DFT results

formula; system; method; remark; result
Cl/Si(100) at a coverage of 10.2 atoms/nm² (starting from the clean p(2×2) buckled-dimer surface); one impact of a neutral 25 eV Ar atom, incident along the normal, aimed at a point 0.1 Å from the middle of the widest gap between the top atoms, on a line that passes 0.29 Å from Cl 1.1 Å below the top and 0.60 Å from Si 3.0 Å below the top, slab at 0 K, depths below the host's highest atom, negative above it; r²SCAN molecular dynamics; one trajectory, not a mean; "projectile's kinetic energy 60.1 fs into the simulation 1.07 eV; projectile's kinetic energy 91.1 fs into the simulation 0.61 eV; projectile's kinetic energy 164.9 fs into the simulation 0.62 eV; projectile's kinetic energy 200.9 fs into the simulation 0.62 eV; projectile's kinetic energy 236.9 fs into the simulation 0.62 eV; projectile's kinetic energy 308.9 fs into the simulation 0.61 eV"
pristine W(100); one impact of a neutral 8 eV He atom, incident along the normal, on a line that passes 1.46 Å from W at the top and 1.59 Å from W at the top, slab at 0 K, depths below the host's highest atom, negative above it; r²SCAN molecular dynamics; one trajectory, not a mean; "projectile's kinetic energy 0.7 fs into the simulation 7.94 eV; projectile's kinetic energy 4 fs into the simulation 7.78 eV; projectile's kinetic energy 7.4 fs into the simulation 7.38 eV; projectile's kinetic energy 10.9 fs into the simulation 6.38 eV; projectile's kinetic energy 14.9 fs into the simulation 3.86 eV; projectile's kinetic energy 20.5 fs into the simulation 1.93 eV"
pristine Pt(111); one impact of a neutral 14.3 eV Xe atom, incident at 45° from the normal, on a line that passes 1.30 Å from Pt at the top and 0.93 Å from Pt at the top, slab at 0 K, depths below the host's highest atom, negative above it; r²SCAN molecular dynamics; one trajectory, not a mean; "projectile's kinetic energy 1.3 fs into the simulation 14.35 eV; projectile's kinetic energy 16.5 fs into the simulation 14.38 eV; projectile's kinetic energy 30.6 fs into the simulation 14.41 eV; projectile's kinetic energy 44.8 fs into the simulation 14.32 eV; projectile's kinetic energy 59 fs into the simulation 13.89 eV; projectile's kinetic energy 73.6 fs into the simulation 12.56 eV"